Formula & Symmetry & Case & Method & Remark & Result \\
\hline
a-InGaZnO$_4$ (low density, 5.24 g/cc) & - & Ga atom (bonded to 4 O; 3.88 Å from the defect) at an O vacancy (charge 0; the missing O was bonded to 2 Ga and 1 Zn; nearest metals Ga at 1.7 Å, Ga at 1.8 Å, Zn at 1.9 Å, Zn at 2.9 Å and Zn at 3.6 Å) & LAK on r2SCAN geometries & such values missed their lab check; a learned potential made the glass & quadrupole coupling C_Q of ⁷¹Ga -7.3 MHz \\
Pt & Fm-3m, no. 225 & N–vacancy complex, vacancy creation plus N insertion beside 4 Pt, NH$_3$ dissociating to supply N and give off H$_2$ & r2SCAN & not checked against measurements; run without spin, though r2SCAN would give the crystal moments; a site further from the vacancy may bind it more & solution energy (without zero-point energy) 3.45 eV; solution energy (with zero-point energy) 3.06 eV \\
reaction Zn(Me-amd)(C2H5)* → Zn(Me-amd)* + C2H5* on Ru(0001) & - & Me-amd: N,N'-dimethylacetamidinate & harmonic transition-state theory on r2SCAN+rVV10//rev-vdW-DF2 & the same calculation in rev-vdW-DF2 missed its lab check on barriers; no saddle, as the path falls straight to the products; a reactant or product has no intact minimum & log10 of the backward rate constant in s⁻¹ (300 °C, per site at unit coverages) 7.7 \\
amorphous Si3N4 with 4.3 NH2 and 4.3 NH per nm² & - & tetrakis(tert-butoxo)hafnium adsorbed on a full inhibitor layer of acetylacetone (enol) (bound by Hacac + NH2* → C5H7O2* + NH3; 3.4 per nm²), 1.16 nm² cell & transition-state theory on HSE06-D3(BJ)//r2SCAN+rVV10 & not checked against measurements; crowded by its periodic images; one patch of a glass that a learned potential made; the slab has a lower form; with estimated vibrations & Arrhenius activation energy of molecular desorption (250 °C) 0.89 eV; log10 of the rate constant of molecular desorption in s⁻¹ (150 °C) 10.2; log10 of the rate constant of molecular desorption in s⁻¹ (250 °C) 12.3 \\
Au & Fm-3m & in tension along [100], other stresses relaxed & r2SCAN & past the first instability in r2SCAN & true tensile stress (at 10% tensile strain) 4.99 GPa; true tensile stress (at 12.5% tensile strain) 6.45 GPa; true tensile stress (at 15% tensile strain) 7.94 GPa; true tensile stress (at 17.5% tensile strain) 9.34 GPa; true tensile stress (at 20% tensile strain) 10.5 GPa; true tensile stress (at 22.5% tensile strain) 11.4 GPa \\
clean Mo(110) surface & - & surface Mo atom (bonded to H and 10 Mo, and to 2 C of the adsorbate; 0.1 Å above the adsorbate-free surface's top heavy atom) beside intact adsorbed butanal, surface concentration Γ = 0.89 nm⁻² & r2SCAN+rVV10 & - & bond length Mo-H 2.04 Å; shortest bond length Mo-Mo 2.71 Å; longest bond length Mo-Mo 3.20 Å; shortest bond length Mo-C (to the adsorbate) 2.35 Å; longest bond length Mo-C (to the adsorbate) 2.58 Å \\
corundum-type Ga$_2$O$_3$ & - & Y$_\text{Ga}$ defect, neutral point defects, number density 1·10²⁰ cm⁻³ & HSE06 (partly with r2SCAN force constants) + T-matrix and Boltzmann transport & the same calculation in r2SCAN missed its lab check & lattice thermal conductivity at 300 K (perpendicular to c) 13.0 W/(m K); lattice thermal conductivity at 300 K (along c) 13.6 W/(m K) \\
In-Zn-O in the amorphous phase (In:Zn at. ratio 1:3) & - & O atom (bonded to 4 Zn; 3.83 Å from the defect) at interstitial H (charge -1; as H on metal; nearest metals Zn at 1.7 Å, Zn at 1.7 Å, Zn at 2.6 Å, Zn at 2.6 Å and Zn at 2.7 Å) & LAK on r2SCAN geometries & such values missed their lab check; a learned potential made the glass; usually not the lowest form at this charge & quadrupole coupling C_Q of ¹⁷O -2.32 MHz \\
In-Ga-O in the amorphous phase (In:Ga at. ratio 2:1) & - & O atom (bonded to 1 In and 2 Ga at 1.83 to 2.13 Å), defect-free quenched configuration #1 & HSE06 on r2SCAN geometries & such values missed their lab check; a learned potential made the glass & quadrupole coupling C_Q of ¹⁷O 6.07 MHz \\
a-HfO$_2$ with an OH site density of 6.7 sites/nm² & - & reaction Hf(NEtMe)4 → HfC12H32N4(H)* (in which the surface's O-H bond parts, with what it took from the surface in brackets; Hf(NEtMe)4 = tetrakis(ethylmethylamido)hafnium) at a full inhibitor layer of butylphosphonic acid (bound by BuPO3H2 + OH* → PC4H10O3* + H2O; 3.3 per nm²), 1.19 nm² periodic slab model & r2SCAN+rVV10 & an unconfirmed saddle; one patch of a glass that a learned potential made & Bader charge of the reacting O atom at the transition state -1.29 e; Bader charge of the reacting H atom at the transition state 0.55 e; Bader charge of the reacting Hf atom at the transition state 2.40 e; Bader charge of the reacting N atom at the transition state -1.19 e \\
cadmoselite (CdSe) & - & Cu$_\text{Cd}$ defect & HSE06 & this method missed its lab check on levels & emission width at 300 K (electron capture at charge 0) 0.24 eV \\
the reaction CH3F* → CH3* + F* on Cu(111) & - & - & harmonic transition-state theory on optB88-vdW//rev-vdW-DF2 & the same calculation in rev-vdW-DF2 missed its lab check on barriers & log10 of the forward rate constant in s⁻¹ (200 °C) 0.5; log10 of the forward rate constant in s⁻¹ (300 °C) 2.7; log10 of the forward rate constant in s⁻¹ (400 °C) 4.3; log10 of the backward rate constant in s⁻¹ (300 °C, per site at unit coverages) 1.6; log10 of the reaction probability per collision from the gas (300 °C) -9.5 \\
TiBr$_3$ + Br⁻ channel of DEA to gaseous TiBr$_4$ & - & - & ωB97M-V//ωB97X-D3(BJ) & not checked against measurements; unsure, as CCSD(T) disagrees & thermochemical threshold energy at 0 K -0.39 eV \\
dissociation of adsorbed CCH$_2$CHC into adsorbed CCHCHC and H on Ir(211) & - & - & RPBE//rev-vdW-DF2 & - & activation barrier from the adsorbed reactant 1.20 eV \\
NiSi & Pnma, no. 62 & B bound to the Ni vacancy, B coordinated by 4 Si and 1 Ni, vacancy formation energy included, B from B$_2$H$_6$ releasing H$_2$, removed Ni referenced to elemental Ni & r2SCAN & not checked against measurements & solution energy (without zero-point energy) 3.17 eV; solution energy (with zero-point energy) 2.82 eV \\
amorphous In-Ga-Zn oxide (In:Ga:Zn = 3:1:1) & - & In atom (with a share of the trapped electrons; neighbours O at 2.16, 2.18, 2.18 and 2.59 Å; nearest metal Zn at 3.03 Å; 2.01 Å from the defect) at an O vacancy (charge 0; the missing O was bonded to 2 In and 1 Zn; nearest metals In at 2.0 Å, Zn at 2.1 Å, In at 2.6 Å, In at 2.7 Å and Ga at 3.4 Å) & r2SCAN & such values missed their lab check, which had only other elements; a learned potential made the glass; it may ionize in a larger cell & quadrupole coupling C_Q of ¹¹⁵In 158 MHz; field-gradient asymmetry η 0.62 \\